formula; space group; case; functional; remark; result
amorphous In-Ga-Zn oxide (In:Ga:Zn = 3:1:2); -; "O atom (bonded to 3 In and 1 Zn; 2.79 Å from the defect) at an O vacancy holding two H (charge 0; as two H on metals; the missing O was bonded to 4 In; nearest metals In at 2.1 Å, In at 2.2 Å, In at 2.5 Å, In at 2.5 Å and Ga at 3.6 Å)"; DFT-r2SCAN; "such values missed their lab check; a learned potential made the glass"; "oxygen-17 quadrupolar coupling C_Q 3.48 MHz; EFG asymmetry parameter η 0.77"
ruthenium(0001) carrying a quarter monolayer of oxygen in hcp hollows, (2×2); -; band of the symmetric W-F stretch of F bonded to Ru and W (one mode per cell) at the reacting site after the step WF6 → WF5* + F*, lateral cell size 1.0 nm²; DFT-PBEsol; the product may have lower forms; bond length averaged over the stretching bonds 1.964 Å
the gas-phase abstraction Si(CH3)4 + F → Si(CH2)(CH3)3 + HF; -; -; CCSD(T)//ωB97X-D3(BJ); -; 298 K reaction enthalpy -143.6 kJ mol⁻¹
alpha-aluminium oxide; -; manganese at an interstitial site, q = +3, 2 unpaired spins; DFT-HSE06; -; "Mn–O interatomic distance (6 closest O neighbours) 1.90 Å; Mn–O bond-stretching stiffness for each of the 6 O atoms closest to Mn 11.2 eV/Å²; Mn–Al interatomic distance (2 closest Al neighbours) 2.27 Å; Mn–Al bond-stretching stiffness for each of the 2 Al atoms closest to Mn 10.6 eV/Å²"
fluorine-terminated m-HfO₂(1̄11) with a F surface density of 18.3 nm⁻²; -; ligand transfer F* + CCl4 → Cl* + CFCl3, which hands Cl to a top Hf atom (originally bonded to 5 F and 3 O), lateral cell area of 1.31 nm²; transition-state theory on ωB97M-V//r2SCAN+rVV10; "r2SCAN+rVV10 missed its lab check on barriers; a lower path may exist; the products lie above the transition state; the starting site has a lower form; the surface is metastable, as it has a lower form"; "log10 of the reaction rate per free site (s⁻¹) from the gas at 1 Torr and 150 °C -6.7; log10 of the reaction rate per free site (s⁻¹) from the gas at 1 Torr and 250 °C -5.1; log10 of the reaction rate per free site (s⁻¹) from the gas at 1 Torr and 350 °C -4.0; base-10 logarithm of the forward rate constant in s⁻¹ at 150 °C, with the adsorbed state as the initial state -1.2; base-10 logarithm of the forward rate constant in s⁻¹ at 250 °C, with the adsorbed state as the initial state 1.4; base-10 logarithm of the forward rate constant in s⁻¹ at 350 °C, with the adsorbed state as the initial state 3.1"
surface reaction Al(CH₃)Cl₂* → Al(CH₃)Cl* + Cl* over θ-CuAl₂(101) (Al/Cu termination); -; -; rev-vdW-DF2; this method missed its lab check; "activation energy from the adsorbed reactant 0.08 eV; transition-state energy relative to the gas-phase reactant -1.33 eV"
titanium monocarbide; No. 225; argon at an interstitial site, competing low-energy geometry, Ar_C plus the kicked-out C in an off-lattice position, Ar coordination: 6 Ti + 13 C, d(Ar–nearest ideal C site) = 0.06 Å; DFT-r2SCAN; -; "net Bader charge of argon -0.24 e; argon atomic volume V from Bader partitioning 14.1 Å3"
one Br atom on free-standing monolayer h-BN with a four-atom hole (one N and its three neighbours); -; -; HSE06-D3(BJ) on r2SCAN+rVV10 geometries; "barely checked against measurements; bonds of the sheet break open"; "energy relative to ½ Br₂, at its deepest site -2.11 eV; lowest-energy-site energy relative to adsorption on the pristine layer -2.84 eV"
rhodium silicide; No. 62; calcium diffusion by exchange with a vacancy, substitutional on the Si site, paired with a Si vacancy, b < a < c setting; optB86b-vdW on r2SCAN geometries; "the same calculation in r2SCAN missed its lab check; an upper bound"; Q at fixed vacancy concentration 0.73 eV
bixbyite indium sesquioxide; No. 206; complex formed by a titanium substitutional on indium and an indium monovacancy, first In site 6-coordinate by O, mean 2.18 Å, second In site 6-coordinate by O, mean 2.19 Å, spin-only moments 1 μB (charge -1) and 0 μB (charge -2), charge -1 in a higher-lying local minimum; DFT-r2SCAN; "one charge is never the lowest (negative U); such barriers missed their lab check, and real ones can be far lower"; "classical electron capture barrier at charge -1 from the configuration coordinate diagram 0.00 eV; Marcus-theory energy barrier to electron capture, initial charge -1 0.02 eV"
zincblende gallium antimonide; -; complex formed by a gallium monovacancy and hydrogen at an interstitial site, charge -2, C3v symmetry, local vibrational mode: the highest of 2, mainly a stretch of Sb-H; DFT-r2SCAN; -; "ν_anh(0→1) of the uncoupled mode 1817 1/cm; anharmonic first-overtone frequency 3531 1/cm; anharmonic v = 0 → 1 transition wavenumber on deuteration (H → D) 1310 1/cm; ν(H)/ν(D) (anharmonic) 1.386; relative anharmonic shift from the harmonic wavenumber -5.1 %"
amorphous 1:1:4 indium-gallium-zinc oxide; -; "Zn atom (bonded to 4 O; 3.71 Å from the defect) at an O vacancy (charge 0; the missing O was bonded to 4 Zn; nearest metals Zn at 1.6 Å, Zn at 1.7 Å, Zn at 1.8 Å, Zn at 1.8 Å and Ga at 3.5 Å)"; DFT-r2SCAN; "such values missed their lab check; a learned potential made the glass"; "⁶⁷Zn quadrupolar coupling constant C_Q -19.0 MHz; EFG asymmetry parameter η 0.88"